Calculated properties

## Hf3Ru2Pd (space group P4/mmm)
LDA results
density of states within about 0.2 eV of the Fermi energy: 0.598 states/eV per atom